Ga8Te3Se3S2 (Pm) | SevenNet-l3i5+D3(BJ) (machine-learned potential) | ΔHf: -0.49 eV atom⁻¹
HfSi4C5 (R3m) | DFT (PBE) | ΔHf: -0.14 eV atom⁻¹
BiMnO3 (bismuth manganite) (P4mm) | DFT (PBE) | ΔHf: -1.37 eV atom⁻¹
AlSbP2F2 (P2/m) | PET-MAD-S 1.6 (machine-learned potential) | ΔHf: -1.09 eV atom⁻¹
CdMnTe2 (C2/m) | DFT (PBE) | ΔHf: -0.17 eV atom⁻¹
Ge2Si3O10 (C2) | PBEsol+D3 (remark: doubtful: it includes the strain energy of another functional's geometry) | ΔHf: -2.25 eV atom⁻¹
Nb2CSi (R-3m) | DFT (PBE) | ΔHf: -0.45 eV atom⁻¹
GaAlN2 (Cm) | DFT-LDA | ΔHf: -1.29 eV atom⁻¹
Zr5Al2C3 (R-3m) | AM05 (remark: doubtful: it includes the strain energy of another functional's geometry) | ΔHf: -0.78 eV atom⁻¹
CdHgZnTe3 (P3m1) | PET-OMat-S (machine-learned potential) | ΔHf: -0.35 eV atom⁻¹
Sr2HfSnO6 (P4/m) | PW91 (remark: doubtful: it includes the strain energy of another functional's geometry) | ΔHf: -2.88 eV atom⁻¹
Pb3S2Se (P-3m1) | DFT (PBE) | ΔHf: -0.55 eV atom⁻¹
FeCoAu (Pmm2) | SevenNet-l3i5 (machine-learned potential) | ΔHf: 0.13 eV atom⁻¹
TaNb3N4 (R-3m) | MACE-MPA-0 (machine-learned potential) | ΔHf: -0.93 eV atom⁻¹
NaAg2FeO3 (P42/mnm) | PBE+U | ΔHf: -0.97 eV atom⁻¹
YLiOTe (P3m1) | MACE-MPA-0 (machine-learned potential) | ΔHf: -1.93 eV atom⁻¹
Li3BiTe3 (R3c) | PET-MAD-S 1.6+D3(BJ) (machine-learned potential) | ΔHf: -0.81 eV atom⁻¹
Ti2AlC MAX phase (P63/mmc) | MACE-MPA-0 (machine-learned potential) | ΔHf: -0.74 eV atom⁻¹
GeV7C7Sn (P3m1) | DFT (PBE) (remark: doubtful: it includes the strain energy of another functional's geometry) | ΔHf: 0.18 eV atom⁻¹
TaMo3S8 (Pmm2) | DFT-LDA (remark: doubtful: it includes the strain energy of another functional's geometry) | ΔHf: -1.12 eV atom⁻¹
V4N (Pm-3m) | BLYP | ΔHf: -0.42 eV atom⁻¹
Tm3Mn3Sb4 (Fdd2) | DFT (PBE) | ΔHf: -0.36 eV atom⁻¹
Al2B2N3As (P3m1) | PET-OMat-S (machine-learned potential) | ΔHf: -0.65 eV atom⁻¹
PtSi4C4Sn (R3m) | PET-MAD-S 1.6 (machine-learned potential) (remark: doubtful: it includes the strain energy of another functional's geometry) | ΔHf: -0.18 eV atom⁻¹
TaNbV2O10 (Amm2) | DFT (PBE) | ΔHf: -2.46 eV atom⁻¹
Al6P5As (P-4m2) | SevenNet-0 (machine-learned potential) | ΔHf: -0.62 eV atom⁻¹
Ti3Co3GeSi2 (P-6) | PW91 | ΔHf: -0.71 eV atom⁻¹
Mn3WO6 (R3) | DFT (PBE) (remark: doubtful: it includes the strain energy of another functional's geometry) | ΔHf: -1.85 eV atom⁻¹
Li2NCl (P-6m2) | PET-MAD-S 1.6 (machine-learned potential) | ΔHf: -1.15 eV atom⁻¹
Bi3Sb5 (R3m) | MACE-MPA-0+D3(BJ) (machine-learned potential) | ΔHf: 0.00 eV atom⁻¹
gamma-Ge3N4 (Fd-3m) | DFT (PBEsol) | ΔHf: -0.11 eV atom⁻¹ [experiment: Ge3N4 (phase not stated): formation enthalpy -61.9 kJ/mol (298 K)]
antiperovskite Sc3InN (Pm-3m) | DFT-LDA | ΔHf: -1.37 eV atom⁻¹